r²SCAN+rVV10 gives a monoclinic Mn2Zn5(110) slab (C2/c, monoclinic) (8.6 Å thick film) (remark: not the ground state) a vacuum work function of 4.39 eV.
HSE predicts that a tetragonal LaPd5Ag2(100) slab (I4/mmm, tetragonal) (6.2 Å thick film) (remark: doubtful: it includes the strain energy of another functional's geometry) has a surface formation energy of 1.19 J/m2.
r²SCAN gives a monoclinic Ag4Cu(001) slab (C2/c, monoclinic) (9.2 Å thick film) a vacuum work function of 4.48 eV.
GGA-PBEsol predicts that monoclinic Ru3OsP2O10 (C2/m, monoclinic) has a cell volume per atom of 11.3 Å³ per atom.
rev-vdW-DF2 gives a trigonal Pd7Cu4Ga(10-10) slab (P-3m1, trigonal) (7.3 Å thick film) a calculated bandgap of 0.00 eV.
r²SCAN gives the P_Ta^0 defect in triclinic TaNb5As2P4 (P1, triclinic) (relative to the pure elements, supercell of 48 atoms) a formation energy of 4.48 eV.
HSE gives monoclinic FeRu5Sn6 (C2/m, monoclinic) a D(E) averaged from about 0.4 eV below to about 0.4 eV above EF of 0.365 states/eV per atom, a spin polarisation in the vicinity of the Fermi level of -35.48 % and a largest atomic spin magnetic moment of 3.170 μ_B.
r²SCAN+D3(BJ)-ATM gives the v_Ag^0 defect in a sheet of AgBrCl (relative to the pure elements, supercell of 36 atoms) (remark: doubtful: it includes the strain energy of another functional's geometry) a formation energy of 1.64 eV.